Computed values

We ran optB88-vdW on trigonal vanadium molybdenum chloride (VMoCl$_{6}$) [P$\bar{3}$1m] and found that its DOS near E$_{F}$ (about ±0.2 eV) is 0.606 states/eV per atom, its spin polarisation near the Fermi level is 78.50 % and its maximum local spin moment is 1.625 μ_B.